Computed values

| Compound | Symmetry | System | Theory | Work function [eV] |
|---|---|---|---|---|
| Zr2Ge | I4/mcm | (332) surface | LDA | 4.17 |
| Sn₄Cu₄Sm₃(1 2 1) surface | Immm | - | r2SCAN | 3.88 |
| IrMo₃(1 1 0) surface | Pm-3n | - | r2SCAN | 4.30 |
| Ir₄CeSrGe₄(0 0 1) surface | P4/mmm | - | r2SCAN | 1.74 |
| PdIn3 | Cmcm | (110) surface | r2SCAN | 4.08 |
| Ti5Os | Cmmm | (150) surface | r2SCAN | 3.67 |
| cubic Laves phase Rh₂Gd(3 1 1) surface | - | - | r2SCAN | 3.75 |
| Ba3Ru2O9 | R-3c | (01-12) surface | r2SCAN | 4.76 |
| Cu₂MgCa₂(3 1 -1) surface | C2/c | - | r2SCAN | 3.39 |
| NaMo6Se8 | R-3 | (11-20) surface | r2SCAN | 5.28 |
| Hg₃Hf₅(1 0 2) surface | P4/mmm | - | r2SCAN | 3.67 |
| VTiO₄(2 0 1) surface | C2/m | - | r2SCAN | 5.59 |
| CeRu3B2 | P6/mmm | (20-21) surface | r2SCAN | 3.71 |
| Mg2AgAl | Fm-3m | (331) surface | r2SCAN | 3.89 |
| Sc2Au | Pnma | (112) surface | PBEsol | 3.64 |
| Fe₇Mn₆(01-12) surface | R-3m | - | r2SCAN | 4.18 |
| Ti2Mo2C3 | C2/m | (001) surface | r2SCAN | 3.75 |
| Zr₆N(01-12) surface | P-3m1 | - | r2SCAN | 3.77 |
| MoSb2Se | P21/c | (102) surface | r2SCAN+rVV10 | 4.49 |
| LiTi4N5 | C2/m | (101) surface | r2SCAN | 3.06 |
| Mo9NiSi6 | I-42m | (210) surface, no spin | r2SCAN | 4.40 |
| Y₄Se₇(2 2 1) surface | P-4b2 | - | r2SCAN+rVV10 | 3.64 |
| Cu₃Pt₂Tb(11-20) surface | P6/mmm | - | r2SCAN | 4.19 |
| arsenopyrite-type RhSb₂(1 0 0) surface | - | - | r2SCAN | 4.77 |